Crystal; Space group; System; Functional; Remark; Result
one Sn atom on suspended single-layer 1H-MoTe2 containing one Mo vacancy; -; -; r²SCAN+rVV10; this method missed its lab check; "binding energy at the most stable site, relative to the free atom (positive = bound) 4.20 eV; transition-state energy for penetration relative to the free atom -2.27 eV; energy change on moving one Sn atom from the bulk to its most stable site -0.81 eV; ΔE_TS for passing through the sheet (ref. bulk Sn) 1.12 eV; energy of the lowest-energy site referenced to the adatom on the pristine sheet -3.00 eV; energy relative to an adatom on the pristine sheet at the transition state for passing through -1.06 eV"
Zn2SnO4 (P4122) doped with 3.1×10^21 cm^-3 Zr on Zn sites (12.5% substitution); -; periodic array of neutral dopants, site beside 4 O, at the undoped r2SCAN lattice, second-lowest competing form, site symmetry 2; DFT-r2SCAN; not checked against measurements; "ΔE vs. the preferred site-symmetry-1 configuration 0.72 eV; mean Zr nearest-neighbour bond length 1.979 angstrom; minimum nearest-neighbour distance of Zr 1.959 angstrom; largest distance from Zr to a nearest neighbor 1.999 angstrom; off-site displacement of the zirconium atom 0.03 angstrom"
alpha-aluminum(III) oxide; -; complex formed by Ca replacing Al and Cl replacing O, energetically preferred configuration in each charge state; DFT-HSE06; "the supercell may bias an open shell's anisotropy; not checked against measurements"; "P_min (q = +1, E_F at VBM), lowest principal value of the elastic dipole tensor P_ij (P > 0 for expansion) 29.1 eV; median eigenvalue of P_ij for q = +1 and E_F = E_v (positive = lattice expansion) 34.0 eV; largest principal elastic dipole component, q = +1, Fermi level referenced to and set at the VBM (positive sign for lattice dilation) 47.1 eV"
trigonal Al3Pd2; P-3m1; suspended (0001)-oriented film, 3.1 nm in thickness,, 30-atomic-layer slab, Al-terminated on both sides, unrelaxed spacing of 1.02 Å to the subsurface Pd layer, T = 300 K, transport along [11-20], projected onto atomic spheres; DFT-r2SCAN; -; fraction of the ballistic conductance carried by surface states (more than 75% of their weight within 5 Å of the surface) 0.0 %
(101) surface of α-cristobalite SiO2 with a single-silanol density of 4.9 nm⁻²; -; "O atom (in C2H6GaO3; bonded to O and Ga; accepting an H bond from O) of the adsorbed product of the step O-GaMe2* + O3 → O-GaMe(OOOMe)* (earlier: GaMe3 binds at O-H and loses Me as CH4), 0.61 nm⁻² coverage"; r²SCAN ΔSCF on r²SCAN+rVV10 geometries; "its lab check passed, but had no case like this; the product may have lower forms"; "binding energy E_b of the oxygen 1s level with respect to the vacuum level of the surface without adsorbates (calibrated to one measured line) 537.77 eV; E_B(O 1s) − E_B(substrate O 1s) -0.20 eV; ΔBE_initial(O 1s) vs. substrate peak 0.60 eV; O 1s core-level shift from the substrate line (final-state part only) -0.80 eV"
uncoated RuAl(110) substrate; -; ordered monolayer of the sulfonic acid C12H26O3S (R-SO3H → RSO3* + ½ H2, R = dodecyl), surface density 3.19 molecules per nm², 2 in each cell; rev-vdW-DF2; "not checked against measurements; r2SCAN+rVV10's magnetism here may be an artefact"; "monolayer formation energy per molecule from the uncoated substrate and the vapor (negative values favorable) -2.52 eV; area-normalised energy of reaction between the uncoated substrate and the vapour (negative when exothermic) -8.1 eV/nm²; WF of the uncoated surface 4.95 eV"
amorphous In-Zn oxide (In:Zn = 2:1); -; O atom (neighbours Zn at 1.97 Å (which has 4 O), Zn at 1.98 Å (4 O), In at 2.06 Å (4 O), In at 2.35 Å (6 O)), defect-free, quenched sample 5, 1 eV broadening, energy scale calibrated to ZnO's measured peak; r²SCAN with a full core hole; "not checked against measurements; a learned potential made the glass"; "O K-edge absorption cross section at the 1st of 3 peaks 0.97 Mb; O K-edge XAS intensity at the top of peak 2 of 3 (as a cross section) 0.72 Mb; σ_abs at the 3rd of 3 O K-edge peaks 0.60 Mb"
cubic ordered AlSb0.125As0.875; F-43m; Zn replacing Al, ordered-alloy host, Wyckoff position 16e, coordinated by 3 As and 1 Sb (mean bond length 2.49 Å); DFT-r2SCAN; -; "shortest Zn–As bond length, q = 0 2.40 angstrom; distance of the Zn atom from the lattice site, charge 0 0.17 angstrom"
bare Au(111) surface; -; ordered monolayer of the sulfonic acid C8H18O3S (R-SO3H → RSO3* + ½ H2, R = octyl), surface density 4.58 molecules per nm², 1 in each cell; rev-vdW-DF2; "this kind of calculation missed its lab check; such tilts were far too large; without the herringbone reconstruction"; tail tilt angle θ from the surface normal 38 °
amorphous InZnO_x (In/Zn = 1/1); -; Zn atom (bonded to 4 O at 1.94 to 2.03 Å), melt-quench model no. 6, without defects; LAK on r²SCAN geometries; "such values missed their lab check; a learned potential made the glass"; C_Q (e²qQ/h) of ⁶⁷Zn 13.7 MHz
cubic carborundum; F-43m; substitutional Mg on the Si site at the Si-core 30° Shockley partial, Burgers vector 1/6⟨112⟩, line along ⟨110⟩, glide plane (111), core structure: glide set, with its core atoms paired along the line, one defect per 12.3 Å of line; HSE06 on r²SCAN geometries; the same calculation in r2SCAN missed its lab check in Si; "dislocation binding energy for a Fermi level 0.77 eV above the valence band maximum, positive if attractive 2.94 eV; dislocation binding energy for a Fermi level 2.23 eV above the valence band maximum, positive if attractive 0.96 eV"
additional nickel atom in the amorphous Zn2SiO4 matrix; -; charge state +2, averaged over cells; DFT-r2SCAN; a learned potential made the glass; "Bader charge on the nickel (Ni) atom at the migration transition state 1.27 e; saddle-point net spin moment for migration 2 μ_B; distance from Ni to its nearest atom at the transition state of migration 1.93 angstrom; strain energy of the glass at the transition state of migration 4.70 eV"
the reaction Rh(acac)(cod)* + O* → Rh(cyclo[CCH2CH2CHCHCH2CH2CH])(acac)* + OH* on Rh(211) precovered with 7.9 O per nm²; -; 1.78 nm² cell, acac: acetylacetonate, cod: 1,5-cyclooctadiene; harmonic transition-state theory on RPBE//rev-vdW-DF2; "the surface itself rearranges; the layer rearranges into a higher form than its reference, and a lower one may exist; the barrier may be too high, as the path starts above the reactants' lowest state; may be too fast, as any rise to the separated fragments isn't counted"; "log10 of the forward rate constant in s⁻¹ at 200 °C, per site at unit coverages -22.2; log10 of the forward rate constant in s⁻¹ at 300 °C, per site at unit coverages -16.1; log10 of the forward rate constant in s⁻¹ at 400 °C, per site at unit coverages -11.7"
the gas-phase abstraction Al(C2H5)3 + Br → Al(C2H4)(C2H5)2 + HBr; -; -; ωB97M-V//ωB97X-D3(BJ); "this method missed its lab check on activation energies; the saddle lies below the separated products"; enthalpy of the doublet transition state relative to the separated reactants at 298 K -3.4 kJ/mol
Mo(N(CH3)2) adsorbed on Si-terminated Mo3Si(110) precovered with 14.8 Si per nm²; -; 1.35 nm² cell; rev-vdW-DF2; the layer has a lower arrangement that the search missed; "net atoms-in-molecules (AIM) charge of the adsorbate 0.28 e; adsorption-induced work function change -0.51 eV; highest-frequency harmonic mode of the adsorbate 3005 cm⁻¹"
an extra Bi atom in amorphous Mo2C; -; relaxed from the largest voids, mean over sites; DFT-r2SCAN; a learned potential made the glass; "Bi Bader charge in the transition state for the lowest-barrier migration hop -0.21 e; Bader volume of Bi at the transition state of the easiest hop 21.3 Å^3; atomic magnetic moment of Bi at the saddle of the minimum-barrier hop 0 μ_B; closest-atom distance from Bi at the transition state of the lowest-barrier diffusion hop 2.63 angstrom"
C; Fd-3m; interstitial Cr, neutral; PBEsol (partly with r²SCAN force constants) + T-matrix; "not checked against measurements; from a small supercell, whose images affect the defect strongly; rough, as a distortion around the defect is nearly unstable"; ν_res, lowest resonant scattering frequency of phonons, sharp or broad, from phase shifts 3.9 THz
m-hafnium(IV) oxide; -; complex formed by Ti replacing Hf and the N interstitial, charge 0, spin 1/2, about C1 symmetry, nucleus: O with 1 Ti at 1.94 Å and 2 Hf at 2.05 to 2.11 Å, 2.94 Å from the atom with the most spin; DD-PBE0 on HSE06 geometries; this charge is never the stable one; "isotropic ¹⁷O hyperfine constant A_iso -5.53 MHz; anisotropic part b of the ¹⁷O hyperfine interaction (A∥ = a_iso + 2b) -2.96 MHz; spin-up minus spin-down electron count in the atom's Voronoi cell 0.015 electrons"
Ru; P63/mmc; H-N pair (interstitial H and interstitial N), 96-site supercell, 5.06 Å apart, sharing no host neighbours, H beside 6 Ru, N beside 6 Ru; DFT-r2SCAN; -; "relaxation volume difference ΔΩ_rel (pair minus sum of isolated defects) 0.0 Å^3; maximum host-atom displacement 0.12 angstrom; QTAIM atomic charge q(H) -0.20 e; d_min(H-Ru) 1.92 angstrom; QTAIM atomic charge q(N) -1.09 e; d_min(N-Ru) 2.01 angstrom"
amorphous GaZnO_x (Ga/Zn = 1/2); -; "Zn atom (bonded to 4 O; 3.74 Å from the defect) at an O vacancy with one H 3.9 Å away (charge -1; as H on metal; the missing O was bonded to 1 Ga and 3 Zn; the metals nearest to the vacant site are Zn at 1.5 Å, Zn at 1.6 Å, Zn at 1.8 Å, Zn at 2.0 Å and Zn at 3.3 Å)"; LAK on r²SCAN geometries; "such values missed their lab check; a learned potential made the glass; metals trap two of the electrons, and in HSE06 such forms are almost never as stable as charge +1"; C_Q (e²qQ/h) of ⁶⁷Zn -21.1 MHz
a regular Al-O bond near the interface of Al2O3 on Si(001); -; 1.8 Å into the amorphous Al2O3 from interface 1, the upper (001) face of Si against Al2O3, total charge 0, reaction: Al-O + H2O → Al-OH + H-O; RPBE; "one path at one site in one model; an end point may not be fully relaxed; more than one step, with one saddle converged; not checked against measurements"; backward barrier 0.81 eV
cubic gallium(III) antimonide; F-43m; substitutional Si on the Sb site at the Sb-core 30° Shockley partial, Burgers vector 1/6⟨112⟩, line along ⟨110⟩, glide plane (111), core structure: glide set, with its core atoms paired along the line, one defect per 17.3 Å of line; DFT-r2SCAN; "this method missed its lab check in Si; includes the potential of a charged line, which depends on the cell"; defect–dislocation interaction energy at defect charge q = -1, with attraction counted as positive 0.22 eV
bare Ta(110) surface; -; ordered monolayer of the thiol C11H24S (R-SH → RS* + ½ H2, R = undecyl), surface density 4.35 molecules per nm², 1 in each cell; optB88-vdW on rev-vdW-DF2 geometries; "this kind of calculation missed its lab check; such changes were mostly too negative; noisy by about 0.05 eV"; change in work function after coating (Δφ) -2.32 eV
a 5-atom Pd cluster on β-Si3N4(10-10) with 4.5 NH2 and 4.5 NH per nm²; -; lowest form found, unreacted with the surface; rev-vdW-DF2; "the same calculation in r2SCAN+rVV10 missed its lab check; may include a change of the surface itself"; "binding energy per atom relative to isolated adatoms (positive = bound) 0.84 eV; reaction energy for cluster(N) → cluster(N−1) + isolated adatom, all adsorbed 1.33 eV"
single manganese adatom on copper (100) subjected to 3% in-plane biaxial compression; -; -; r²SCAN+rVV10; -; "d(ad–Cu), shortest, most stable site 2.52 angstrom; vertical adatom height in the most favourable adsorption site, referenced to the clean surface's outermost atom 1.84 angstrom; Bader charge q in the most favorable site 0.55 e; Hirshfeld spin moment (absolute value) of the adsorbed atom at its global-minimum adsorption site 4.75 μ_B"
Al(CH3)F2* → AlF2* + CH3* on Al-terminated Ni2Al3(10-11); -; -; rev-vdW-DF2; -; "Al-C separation at the saddle point for the dissociating bond 2.59 angstrom; abs(ν_imag) at the TS, rigid slab 48 cm⁻¹; total net Bader charge of the adsorbed species in the TS geometry -1.47 e; zero-point vibrational energy correction to the forward reaction barrier -0.03 eV"
initially bare W(110), then modified (added Cl: 1.2 per nm²); -; recoil ejection of WCl from the surface, kick along the outward normal to the group WCl as a whole with ligands that it shared with its neighbours, which has 10 W-W and 2 Cl-W bonds to the surface and whose W lies 1.91 Å below the highest atom, 0.85 nm² cell at 0 K, one trajectory after a recoil of 11.95 eV; r²SCAN molecular dynamics; -; "normal kinetic energy of WCl at 175.95 fs 1.01 eV; normal kinetic energy of WCl at 242.75 fs 0.39 eV; normal kinetic energy of WCl at 349.92 fs 0.17 eV"
Pca21-phase Hf0.5Zr0.5O2 doped with 3.12% Al and 3.12% Sc (cation-site basis) and containing 1.56% compensating O vacancies (O-site basis); -; zero pressure, single Hf15Zr15AlScO63 SQS realization, lowest switching path found with all atoms free to move independently, 32 f.u.; r²SCAN+rVV10; -; "volume per cation site at the transition state 33.54 Å^3; calculated band-gap energy (at the transition state) 4.52 eV"
reaction Hf(cyclo[C(CH2)CHCHCHCH])(MeCp)* → Hf(MeCp)* + cyclo[C(CH2)CHCHCHCH]* on Si-terminated HfSi(210) (axes b < c < a); -; -; harmonic transition-state theory on RPBE//rev-vdW-DF2; an adsorbate's ring lies on the surface, and has nearly left its metal; "log₁₀ of the forward rate constant k_f (s⁻¹) at 200 °C 6.7; log₁₀ of the forward rate constant k_f (s⁻¹) at 300 °C 7.9; log₁₀ of the forward rate constant k_f (s⁻¹) at 400 °C 8.8"
Ia-3 phase of In2O3 with hydrogen incorporated at 1.04% of its oxygen sites (4.8×10²⁰ dopants per cm³); -; periodic dopants in charge state q = 0, undoped lattice parameters from r2SCAN; DFT-r2SCAN; not checked against measurements; SOC-induced change in E_F − E_CBM (undoped host, rigid-band approximation, same electron concentration) -0.001 eV
clean InP(110); -; "reaction Zn(C2H5)2(g) → ZnC2H5* + C2H5* (dissociative adsorption; ZnC2H5 goes to the P atom and C2H5 to the In atom) at two bonded surface atoms (bare In and bare P), 1.47 nm² cell"; r²SCAN+rVV10; "this method missed its lab check on barriers; a lower path may exist"; "energy barrier relative to the adsorbed reactants 0.30 eV; barrier height measured from the separated reactants -0.75 eV; reverse activation barrier E_a,r 0.74 eV; overall kinetic barrier (largest E_later − E_earlier over all pairs of states) 0.30 eV"
orthorhombic titanium disilicide; Cmcm; vanadium diffusion by exchange with a vacancy, on the Ti site, paired with a V_Ti, axes a < c < b; DFT-r2SCAN; "not checked against measurements; an upper bound; activation energies built on it missed their lab check"; "diffusion barrier along [001] 4.98 eV; upper bound on the migration barrier within the (010) plane 5.53 eV; upper bound on the migration barrier for three-dimensional diffusion 6.56 eV; highest saddle-point energy for solute jumps, relative to the most stable solute–vacancy pair 4.67 eV"